First-principles data

| Compound | Symmetry | System | Method | Remark | Result |
|---|---|---|---|---|---|
| Ga7PAs4Sb2 | Imm2 | - | r2SCAN | - | unit-cell parameter a 4.080 Å; b 4.080 Å; c-axis length 40.41 Å |
| Pb<sub>2</sub>SnSe<sub>2</sub>Te | P3m1 | substitutional Bi impurity at the Sn site, 1 in 4 | r2SCAN | - | unit-cell parameter a 4.443 Å; c-axis length 10.75 Å; mean dopant–neighbour distance over the 6 closest atoms 3.096 Å; relative variation of the volume per atom 0.400 % |
| V3Ni | Pm-3n | Pb substituting for V, 1 in 24 | r2SCAN | - | unit-cell parameter a 4.673 Å; mean dopant–neighbour distance over the 14 closest atoms 2.796 Å; relative variation of the volume per atom 2.422 % |
| IrPd<sub>7</sub> | Fm-3m | - | r2SCAN | - | unit-cell parameter a 7.787 Å |
| Sc<sub>3</sub>Pd<sub>2</sub>Al<sub>3</sub>Ga | P-6 | - | r2SCAN | doubtful | unit-cell parameter a 6.734 Å |
| Zr<sub>6</sub>NiGe<sub>2</sub> | P-62m | - | r2SCAN | - | unit-cell parameter a 7.546 Å; c-axis length 3.594 Å; ρ<sub>calc</sub> 7.038 g cm⁻³; average distance from each atom to its closest neighbor 2.767 Å; mean bond length at the Zr site for 2-fold coordination 2.755 Å |
| Fe3CoPt2Ni2 | Pmmm | - | r2SCAN | - | unit-cell parameter a 3.676 Å; b 3.709 Å; c-axis length 7.329 Å |
| Sc2S2BrI | Pmm2 | - | r²SCAN+D3(BJ) | - | unit-cell parameter a 3.825 Å; b 5.076 Å; c-axis length 8.474 Å |
| Ba<sub>2</sub>Mn<sub>2</sub>As<sub>2</sub>O | C2/m | substitutional F impurity at the O site, 1 in 4 | r2SCAN | - | unit-cell parameter a 12.12 Å; b 4.207 Å; c-axis length 7.532 Å; mean dopant–neighbour distance over the 2 closest atoms 2.307 Å; relative variation of the volume per atom 0.619 % |
| delta1-molybdenum mononitride | - | substitutional Zn impurity at the Mo site, 5.56% Zn | r2SCAN | - | unit-cell parameter a 2.862 Å; c-axis length 2.839 Å; mean dopant–neighbour distance over the 6 closest atoms 2.236 Å; relative variation of the volume per atom -0.067 % |
| D022 vanadium trialuminide | - | substitutional Li impurity at the Al site (site 2 of 2), 1 in 27 | PBEsol | - | unit-cell parameter a 3.724 Å; c-axis length 8.296 Å; mean dopant–neighbour distance over the 12 closest atoms 2.714 Å; relative variation of the volume per atom -0.150 % |
| Cu3AsS4 | P-43m | Cd substituting for As, 1 in 4 | r2SCAN | - | unit-cell parameter a 5.279 Å; mean dopant–neighbour distance over the 4 closest atoms 2.509 Å; relative variation of the volume per atom 1.153 % |
| La<sub>2</sub>Au<sub>4</sub>Ga<sub>3</sub>Si | P-4m2 | - | r2SCAN | - | unit-cell parameter a 4.465 Å; c-axis length 10.32 Å |
| Ru<sub>7</sub>Ir<sub>5</sub> | P3m1 | substitutional Co impurity at the Ru site (site 4 of 7), 14.3% Co | r2SCAN | - | unit-cell parameter a 2.710 Å; c-axis length 25.71 Å; mean dopant–neighbour distance over the 12 closest atoms 2.631 Å; relative variation of the volume per atom -1.268 % |
| PdAl5 | I4/mcm | Zn substituting for Pd, 1 in 8 | r2SCAN | - | unit-cell parameter a 6.338 Å; c-axis length 10.04 Å; mean dopant–neighbour distance over the 10 closest atoms 2.650 Å; relative variation of the volume per atom 0.148 % |
| Ba2Pt4NiGe3 | P-4m2 | - | r2SCAN | - | unit-cell parameter a 4.448 Å; c-axis length 10.27 Å |
| Ba<sub>2</sub>CN<sub>2</sub>BrI | Cm | substitutional S impurity at the N site (site 1 of 2), 1 in 8 | PBEsol | - | unit-cell parameter a 10.71 Å; b 4.839 Å; c-axis length 7.589 Å; avg. dopant–NN distance 1.634 Å; relative variation of the volume per atom 0.965 % |
| SnSi11 | C222 | - | r2SCAN | - | unit-cell parameter a 5.534 Å; b 16.60 Å; c-axis length 5.535 Å |
| FeGa4 | Im-3m | - | r2SCAN | - | unit-cell parameter a 5.539 Å |
| NaMoO<sub>2</sub> | P-1 | substitutional vanadium impurity at the Mo site (site 2 of 2), 1 in 8 | PBEsol | doubtful: the cells may differ in a second way, such as a distortion that only some of them made, so their differences needn't come from the stated change | unit-cell parameter a 5.798 Å; b 5.803 Å; c-axis length 6.664 Å; mean dopant–neighbour distance over the 6 closest atoms 2.079 Å; relative variation of the volume per atom -0.853 % |
| SiWO<sub>5</sub> | C2/c | substitutional B impurity at the Si site, 1 in 4 | PBEsol | - | unit-cell parameter a 7.341 Å; b 7.405 Å; c-axis length 7.334 Å; mean dopant–neighbour distance over the 4 closest atoms 1.463 Å; relative variation of the volume per atom -3.295 % |
| La2RuN3 | Immm | - | r2SCAN | - | unit-cell parameter a 3.681 Å; b 3.796 Å; c-axis length 13.24 Å |
| IrRhGe<sub>4</sub> | Fddd | substitutional In impurity at the Ge site, 1 in 16 | PBEsol | - | unit-cell parameter a 8.300 Å; b 8.377 Å; c-axis length 11.89 Å; mean dopant–neighbour distance over the 4 closest atoms 2.691 Å; relative variation of the volume per atom 1.334 % |
| TiMoReS<sub>6</sub> | - | nanosheet | r2SCAN | - | unit-cell parameter a 3.203 Å; b 16.79 Å; separation of the outermost nuclei along the surface normal 3.057 Å |
| CoPt<sub>2</sub>Ni<sub>2</sub> | R3m | - | PBEsol | - | unit-cell parameter a 2.638 Å; c-axis length 31.46 Å; ρ<sub>calc</sub> 14.89 g cm⁻³; average distance from each atom to its closest neighbor 2.506 Å; shortest interatomic distance 2.436 Å |
| Ir<sub>2</sub>NiGa | Fm-3m | substitutional Co impurity at the Ir site, 1 in 16 | r2SCAN | - | unit-cell parameter a 5.946 Å; mean dopant–neighbour distance over the 8 closest atoms 2.518 Å; relative variation of the volume per atom -0.573 % |
| Zr<sub>2</sub>CoNi | P2<sub>1</sub>/m | - | r2SCAN | - | unit-cell parameter a 5.218 Å; b 4.035 Å; c-axis length 6.485 Å; ρ<sub>calc</sub> 7.665 g cm⁻³; average distance from each atom to its closest neighbor 2.625 Å; β angle of the conventional unit cell 107.8 ° |
| ZrN | I4/mmm | under +1.6% of biaxial strain in the (001) plane | PBEsol | - | unit-cell parameter a 3.272 Å; c-axis length 4.526 Å |
| CaMgPd<sub>2</sub>Ga<sub>2</sub> | P-3m1 | substitutional Cu impurity at the Pd site, 1 in 12 | r2SCAN | - | unit-cell parameter a 4.369 Å; c-axis length 6.881 Å; mean dopant–neighbour distance over the 7 closest atoms 2.670 Å; relative variation of the volume per atom -0.315 % |
| WZn<sub>6</sub> | Fm-3m | substitutional Ta impurity at the W site, 1 in 4 | r2SCAN | - | unit-cell parameter a 7.649 Å; mean dopant–neighbour distance over the 12 closest atoms 2.735 Å; relative variation of the volume per atom 1.342 % |
| BaAg2SnSe3Te | P1 | - | r2SCAN | - | unit-cell parameter a 6.737 Å; b 6.769 Å; c-axis length 6.892 Å |
| Ta<sub>2</sub>PdS<sub>6</sub> | C2/m | substitutional N impurity at the S site (site 2 of 3), 1 in 18 | r²SCAN+D3(BJ) | - | unit-cell parameter a 11.89 Å; b 3.228 Å; c-axis length 9.890 Å; mean dopant–neighbour distance over the 3 closest atoms 2.024 Å; relative variation of the volume per atom -1.528 % |